ωB97M-V with measured sublimation enthalpies gives the reaction W((CH3)3CN)2(N(CH3)2)2(g) + CH3CH2OH(g) → W(s) + 2 CH3NCH2(g) + CH3CHO(g) + 2 CH3CN(g) + 4 CH4(g) (remark: this method missed its lab check) a ΔrH(298 K) of 2.30 eV.
transition-state theory on rev-vdW-DF2//r2SCAN+rVV10 predicts that the ligand transfer O* + Hacnac → O-H* + acnac* (acnac = 4-iminopent-2-en-2-olate), which hands acnac to a top Sn atom (originally bonded to 5 O) on SnO2 (rutile, P4₂/mnm, clean (110) surface) (cell area 1.29 nm²) (remark: not checked against measurements; sensitive to the slab's thickness) has a log10 of the unimolecular rate constant in s⁻¹ at 150 °C, adsorbed state to transition state of 11.2, a log10 of the unimolecular rate constant in s⁻¹ at 250 °C, adsorbed state to transition state of 11.5 and a log10 of the unimolecular rate constant in s⁻¹ at 350 °C, adsorbed state to transition state of 11.7.
rev-vdW-DF2 on r2SCAN+rVV10 geometries gives the reaction Si-N + HCl → Si-Cl + H-N of one molecule with one Si-N bond in glassy Si4O5N2 (N bound to 3 Si is displaced from Si with 1 O and 3 N ligands, at a single representative 1.71 Å bond forming Si–N–Si angles of 113° and 119°) (remark: the same calculation in r2SCAN+rVV10 missed its lab check on reaction energies; a learned potential made the glass; the attacked bond doesn't fully break) a product-state energy with the free molecule plus empty glass as the zero of energy (negative = more stable) of 1.14 eV.
DD-PBE0 gives self-trapped holes (a peroxide at charge +2) in amorphous InGaZnO4 of low density (5.53 g/cm³) (on atoms within a few Å of an O site at the valence band maximum, originally bonded to Ga at 1.95 Å, Zn at 1.97 Å, Zn at 2.04 Å and Zn at 2.08 Å, Fermi level at the CBM, relative to the perfect film) (remark: a learned potential made the glass; not checked against measurements, and a related check on crystals missed; one site in one model) a charged-state formation energy (q = +2) of 3.56 eV.